Task: estimate the PBEsol result for HfW$_2$TiO$_8$ (Cmmm, orthorhombic) (uniaxially strained by +1% along [001]).
Answer: density of states within about 0.4 eV of the Fermi energy 0.411 states/eV per atom, strain energy E$_s$ 1.083 meV per atom and uniaxial stress σ (positive in tension) 3.303 GPa

Task: estimate the optB88-vdW result for Hf$_3$Ti$_2$MoN$_6$ (Pm, monoclinic) (biaxially strained by -2.4% in the (010) plane, cell otherwise fixed).
Answer: density of states within about 0.4 eV of the Fermi energy 0.373 states/eV per atom

Task: estimate the LDA (VWN) result for Ta$_4$RuS$_8$ (P-3m1, trigonal) (biaxial ε$_∥$ = +3%, (0001) plane).
Answer: density of states within about 0.4 eV of the Fermi energy 0.486 states/eV per atom

Q: What does SCAN give for Ta2Mo2Ge3Si5 (Amm2)?
A: The density of states within about 0.4 eV of the Fermi energy is 0.277 states/eV per atom.

Q: What does PBEsol give for Mn$_2$Fe$_3$Pd$_7$ (Fmmm, orthorhombic) (remark: not the ground state)?
A: The density of states within about 0.4 eV of the Fermi energy is 0.845 states/eV per atom, the degree of spin polarisation around E$_F$ is -45.19 % and the largest on-site spin moment is 3.616 Bohr magnetons.

Task: estimate the PBE+D3(BJ) result for Mo3 Re1 S8 (P-6m2) (ε_biax = +3% in the (0001) plane, all other strains zero) (remark: doubtful).
Answer: density of states within about 0.4 eV of the Fermi energy 0.264 states/eV per atom and degree of spin polarisation around E$_F$ 17.52 %

Task: estimate the r2SCAN result for SnGe$_5$Si$_2$ (P3m1, trigonal) (P3m1 ordered phase, 40% dissimilar pairs).
Answer: density of states within about 0.4 eV of the Fermi energy 0.072 states/eV per atom and energy difference ΔE with respect to the P3m1 arrangement having 20% dissimilar-atom pairs 1.780 meV per atom

Task: estimate the r2SCAN result for CrGa4 (C2/m).
Answer: density of states within about 0.4 eV of the Fermi energy 0.417 states/eV per atom and largest on-site spin moment 3.387 Bohr magnetons